DFT results

- AlB2-type TiB2 (P6/mmm): DFT-LDA density of states N(E) averaged over approximately EF ± 0.4 eV 0.128 states/eV per atom
- CuBe (R-3m): LAK density of states N(E) averaged over approximately EF ± 0.4 eV 0.236 states/eV per atom
- face-centered cubic Ag: r²SCAN density of states N(E) averaged over approximately EF ± 0.4 eV 0.273 states/eV per atom
- Cu3Au-type AuAg3: GGA-PBE density of states N(E) averaged over approximately EF ± 0.4 eV 0.276 states/eV per atom, ΔE_mix vs. Fm-3m Au and Fm-3m Ag -41.26 meV/atom
- HfSc3B8 (P6/mmm): GGA-PBEsol density of states N(E) averaged over approximately EF ± 0.4 eV 0.246 states/eV per atom, Hill-averaged shear modulus GH 220.0 GPa, VRH-averaged elastic modulus E 493.2 GPa, C11 547.2 GPa, C12 52.58 GPa, C13 86.20 GPa
- Ru2ScZr (P4/mmm): WC density of states N(E) averaged over approximately EF ± 0.4 eV 0.495 states/eV per atom
- hexagonal VB2: MS2 density of states N(E) averaged over approximately EF ± 0.4 eV 0.375 states/eV per atom
- B2 AlRu (Pm-3m): SCAN density of states N(E) averaged over approximately EF ± 0.4 eV 0.712 states/eV per atom